Calculated properties

PBEsol gives Y-substituted wurtzite GaN (33.3% cation-site substitution) ((0001) film, +2% biaxial strain, one Ga₃₂Y₁₆N₄₈ SQS) (remark: not checked against measurements) an electromechanical coupling kt² of 14.6 %.
LDA predicts that wurtzite AlN with In on 25% of the cation sites (stress-free, one quasi-random Al36In12N48 cell) (remark: the same calculation in r2SCAN+rVV10 missed its lab check) has an electromechanical coupling kt² of 6.0 %.
r2SCAN+rVV10 predicts that calcium- and zirconium-codoped wurtzite AlN, with 8.33% and 8.33% of cation sites occupied, respectively ((0001) film, 0% biaxial strain, one Al₄₀Ca₄Zr₄N₄₈ SQS) (remark: this method missed its lab check) has an electromechanical coupling kt² of 9.5 %.
r2SCAN+rVV10 predicts that Sc-substituted wurtzite GaN (25% cation-site substitution) ((0001) film, +3% biaxial strain, one Ga₃₆Sc₁₂N₄₈ SQS) (remark: not checked against measurements) has an electromechanical coupling kt² of 17.3 %.
LDA gives Y-substituted wurtzite GaN (8.33% cation-site substitution) ((0001) film, -1% biaxial strain, one Ga₄₄Y₄N₄₈ SQS) (remark: not checked against measurements) an electromechanical coupling kt² of 2.7 %.
r2SCAN+rVV10 predicts that B-substituted wurtzite AlN (4.17% cation-site substitution) ((0001) film, 0% biaxial strain, one Al₄₆B₂N₄₈ SQS) (remark: this method missed its lab check) has an electromechanical coupling kt² of 6.2 %.
HSE06 predicts that Sc-substituted wurtzite AlN (33.3% cation-site substitution) (fully relaxed, single Al₃₂Sc₁₆N₄₈ SQS) (remark: the same calculation in r2SCAN+rVV10 missed its lab check) has an electromechanical coupling kt² of 21.4 %.
LDA gives Zn-substituted wurtzite BeO (8.33% cation-site substitution) (fully relaxed, single Be₄₄Zn₄O₄₈ SQS) (remark: not checked against measurements) an electromechanical coupling kt² of 0.9 %.
r2SCAN gives beryllium- and zirconium-codoped wurtzite AlN, with 16.7% and 16.7% of cation sites occupied, respectively (fully relaxed, single Al₃₂Be₈Zr₈N₄₈ SQS) (remark: the same calculation in r2SCAN+rVV10 missed its lab check) an electromechanical coupling kt² of 13.0 %.
r2SCAN+rVV10 predicts that Ga-substituted wurtzite AlN (8.33% cation-site substitution) (fully relaxed, single Al₄₄Ga₄N₄₈ SQS) (remark: this method missed its lab check) has an electromechanical coupling kt² of 6.0 %.
PBEsol predicts that wurtzite Al0.67Sc0.33N with Hf on 12.5% of the cation sites and compensating vacancies on 4.17% of the cation sites (stress-free, one quasi-random Al24Sc16Hf6N48 cell) (remark: the same calculation in r2SCAN+rVV10 missed its lab check; functionals disagree widely) has an electromechanical coupling kt² of 37.1 %.
LDA gives calcium- and titanium-codoped wurtzite AlN, with 16.7% and 16.7% of cation sites occupied, respectively (fully relaxed, single Al₃₂Ca₈Ti₈N₄₈ SQS) (remark: the same calculation in r2SCAN+rVV10 missed its lab check) an electromechanical coupling kt² of 10.2 %.
r2SCAN gives the wurtzite polymorph of Zn₀.₆₇Mg₀.₃₃O with S substituting for 2.08 of every 100 anions (fully relaxed, single Zn₃₂Mg₁₆O₄₇S SQS) (remark: not checked against measurements) an electromechanical coupling kt² of 11.9 %.
LDA predicts that magnesium- and niobium-codoped wurtzite GaN, with 33.3% and 16.7% of cation sites occupied, respectively (fully relaxed, single Ga₂₄Mg₁₆Nb₈N₄₈ SQS) (remark: not checked against measurements) has an electromechanical coupling kt² of 14.5 %.
LDA gives Sb-substituted wurtzite AlN (16.7% cation-site substitution) (fully relaxed, single Al₄₀Sb₈N₄₈ SQS) (remark: the same calculation in r2SCAN+rVV10 missed its lab check; the gap is narrow, which makes responses unsure) an electromechanical coupling kt² of 1.8 %.
LDA gives wurtzite Al0.67Sc0.33N with Ti on 4.17% of the cation sites and C on 4.17% of the anion sites (stress-free, one quasi-random Al30Sc16Ti2C2N46 cell) (remark: the same calculation in r2SCAN+rVV10 missed its lab check) an electromechanical coupling kt² of 28.9 %.
r2SCAN predicts that Lu-substituted wurtzite GaN (8.33% cation-site substitution) ((0001) film, +1% biaxial strain, one Ga₄₄Lu₄N₄₈ SQS) (remark: not checked against measurements) has an electromechanical coupling kt² of 3.9 %.
r2SCAN+rVV10 predicts that Sc-substituted wurtzite AlN (33.3% cation-site substitution) ((0001) film, -3% biaxial strain, one Al₃₂Sc₁₆N₄₈ SQS) (remark: this method missed its lab check) has an electromechanical coupling kt² of 7.1 %.
r2SCAN+rVV10 predicts that Mg-substituted wurtzite ZnO (66.7% cation-site substitution) ((0001) film, -3% biaxial strain, one Mg₃₂Zn₁₆O₄₈ SQS) (remark: not checked against measurements) has an electromechanical coupling kt² of 8.5 %.
LDA predicts that magnesium- and hafnium-codoped wurtzite GaN, with 8.33% and 8.33% of cation sites occupied, respectively ((0001) film, +2% biaxial strain, one Ga₄₀Mg₄Hf₄N₄₈ SQS) (remark: not checked against measurements) has an electromechanical coupling kt² of 7.5 %.
HSE06 gives Gd-substituted wurtzite Ga₀.₇₅Sc₀.₂₅N (4.17% cation-site substitution) (fully relaxed, single Ga₃₄Sc₁₂Gd₂N₄₈ SQS) (remark: not checked against measurements) an electromechanical coupling kt² of 8.3 %.
LDA gives Gd-substituted wurtzite AlN (16.7% cation-site substitution) ((0001) film, -2% biaxial strain, one Al₄₀Gd₈N₄₈ SQS) (remark: the same calculation in r2SCAN+rVV10 missed its lab check) an electromechanical coupling kt² of 5.0 %.
r2SCAN gives zinc- and silicon-codoped wurtzite AlN, with 16.7% and 16.7% of cation sites occupied, respectively ((0001) film, -1% biaxial strain, one Al₃₂Zn₈Si₈N₄₈ SQS) (remark: the same calculation in r2SCAN+rVV10 missed its lab check) an electromechanical coupling kt² of 2.7 %.
r2SCAN+rVV10 predicts that magnesium- and zirconium-codoped wurtzite AlN, with 16.7% and 16.7% of cation sites occupied, respectively ((0001) film, -2% biaxial strain, one Al₃₂Mg₈Zr₈N₄₈ SQS) (remark: this method missed its lab check) has an electromechanical coupling kt² of 9.8 %.
r2SCAN+rVV10 gives wurtzite Al₀.₇₅Sc₀.₂₅N doped with O (12.5% of anion sites), charge-compensated by cation vacancies (4.17% of cation sites) (fully relaxed, single Al₃₄Sc₁₂N₄₂O₆ SQS) (remark: this method missed its lab check) an electromechanical coupling kt² of 14.2 %.
PBEsol predicts that wurtzite GaN with Li on 12.5% of the cation sites and Ti on 25% of the cation sites (stress-free, one quasi-random Ga30Ti12Li6N48 cell) (remark: not checked against measurements; functionals disagree widely) has an electromechanical coupling kt² of 5.0 %.
r2SCAN+rVV10 gives calcium- and silicon-codoped wurtzite GaN, with 4.17% and 4.17% of cation sites occupied, respectively (fully relaxed, single Ga₄₄Ca₂Si₂N₄₈ SQS) (remark: not checked against measurements) an electromechanical coupling kt² of 1.8 %.
HSE06 gives Y-substituted wurtzite Al₀.₇₅Sc₀.₂₅N (2.08% cation-site substitution) (fully relaxed, single Al₃₅Sc₁₂YN₄₈ SQS) (remark: the same calculation in r2SCAN+rVV10 missed its lab check) an electromechanical coupling kt² of 16.3 %.
HSE06 gives zinc- and vanadium-codoped wurtzite AlN, with 4.17% and 2.08% of cation sites occupied, respectively (fully relaxed, single Al₄₅Zn₂VN₄₈ SQS) (remark: the same calculation in r2SCAN+rVV10 missed its lab check) an electromechanical coupling kt² of 6.6 %.
PBEsol gives zinc- and zirconium-codoped wurtzite Al₀.₇₅Sc₀.₂₅N, with 2.08% and 2.08% of cation sites occupied, respectively (fully relaxed, single Al₃₄Sc₁₂ZrZnN₄₈ SQS) (remark: the same calculation in r2SCAN+rVV10 missed its lab check) an electromechanical coupling kt² of 17.6 %.
r2SCAN predicts that wurtzite AlN ((0001) film at 0% biaxial strain) (remark: the same calculation in r2SCAN+rVV10 missed its lab check) has an electromechanical coupling kt² of 6.5 %.
PBEsol predicts that calcium- and hafnium-codoped wurtzite AlN, with 16.7% and 16.7% of cation sites occupied, respectively ((0001) film, 0% biaxial strain, one Al₃₂Ca₈Hf₈N₄₈ SQS) (remark: the same calculation in r2SCAN+rVV10 missed its lab check) has an electromechanical coupling kt² of 12.5 %.